DFT results

zinc-blende ZnS (F-43m), interstitial N by r2SCAN meta-GGA → distance from the N atom to its nearest neighbour, S (charge +1) 1.57 Å, distance from the N atom to its nearest neighbour, S (charge 0) 1.66 Å, distance from the N atom to its nearest neighbour, S (charge -1) 1.70 Å
ordered ZnSe0.25S0.75 (P-43m), N incorporated on the Se sublattice, chemically ordered alloy by HSE06 hybrid DFT → distance from the N atom to its nearest neighbour, S (charge +1) 1.82 Å, displacement of the N atom from the lattice site (charge +1) 1.14 Å, distance from the N atom to its nearest neighbour, Zn (charge -1) 1.96 Å, displacement of the N atom from the lattice site (charge -1) 0.01 Å